{"formula": "trigonal Mo2S3Te", "sg": "P3m1", "xc": "DFT (r2SCAN)", "remark": "doubtful: it includes the strain energy of another functional's geometry", "formation enthalpy [eV per atom]": -0.7}
{"formula": "monoclinic Ga5AlN6", "sg": "Cm", "case": "-2.4% uniaxial strain along [010]", "xc": "SevenNet-l3i5 (machine-learned potential)", "strain energy [meV per atom]": 5.625, "σ (uniaxial, tension positive) [GPa]": -6.572}
{"formula": "TaSe2", "case": "atomically thin sheet, +1% uniaxial strain in its plane, at right angles to a shortest lattice vector", "xc": "WC", "density of electronic states g(E) within roughly 0.2 eV on either side of the Fermi level [states/eV per atom]": 0.798, "strain energy [meV per atom]": 0.888, "σ2D (uniaxial, tensile positive) [N/m]": 0.897}
{"formula": "In2Ga3AlAs6", "sg": "P3m1", "xc": "DFT (PBEsol)", "bulk modulus B [GPa]": 64}
{"formula": "Nb2Ru3", "sg": "R-3m", "case": "on the lattice of Mo2Ru3", "xc": "DFT (PBE)", "density of electronic states g(E) within roughly 0.2 eV on either side of the Fermi level [states/eV per atom]": 1.054}
{"formula": "HfZrTi2W8", "sg": "P3m1", "case": "-1.2% biaxial strain in the (0001) plane", "xc": "DFT (r2SCAN)", "density of electronic states g(E) within roughly 0.4 eV on either side of the Fermi level [states/eV per atom]": 0.518, "strain energy [meV per atom]": 6.286, "mean in-plane stress σ∥ (positive = tensile) [GPa]": -4.845}
{"formula": "B1 ZrN", "xc": "DFT (PBE)", "remark": "without LO-TO splitting", "highest phonon wavenumber at q = 0 (without LO–TO splitting) [cm⁻¹]": 475}
{"formula": "SnPt2Se6", "case": "atomically thin sheet, +1% biaxial strain in its plane", "xc": "DFT (PBEsol)", "calculated bandgap energy [eV]": 1.0}
{"formula": "C11b HfPd2", "xc": "WC", "remark": "without LO-TO splitting", "highest phonon wavenumber at q = 0 (without LO–TO splitting) [cm⁻¹]": 191}
{"formula": "SnGe2Si3N8", "sg": "Pm", "case": "+1.2% biaxial strain in the (010) plane", "xc": "DFT (r2SCAN)", "remark": "without LO-TO splitting", "highest phonon wavenumber at q = 0 (without LO–TO splitting) [cm⁻¹]": 1035}
{"formula": "trigonal In3ScN4", "sg": "P3m1", "xc": "DFT (r2SCAN)", "volume [Å³/atom]": 15}
{"formula": "W2Si3C5", "sg": "I-4m2", "case": "-3% biaxial strain in the (001) plane, other dimensions held", "xc": "DFT (r2SCAN)", "strain energy [meV per atom]": 36.94, "mean in-plane stress σ∥ (positive = tensile) [GPa]": -18.11}
{"formula": "PbZrO2Se", "sg": "P4/mmm", "xc": "HSE03", "calculated minimum direct band gap [eV]": 1.438}
{"formula": "orthorhombic CdZnSn4O10", "sg": "Amm2", "case": "+1% biaxial strain in the (010) plane", "xc": "DFT (r2SCAN)", "strain energy [meV per atom]": 1.906, "mean in-plane stress σ∥ (positive = tensile) [GPa]": 2.432}
{"formula": "trigonal As4Ga3AlN8", "sg": "P3m1", "case": "on the lattice of In4Ga3AlN8", "xc": "DFT (PBEsol)", "average nearest-neighbor distance [Å]": 1.983, "average distance from the As site to its 4 nearest neighbors [Å]": 2.138}
{"formula": "SrZrO3", "sg": "P4/mbm", "xc": "WC", "remark": "doubtful: it includes the strain energy of another functional's geometry", "total energy with respect to the Pnma structure [meV per atom]": 19.50}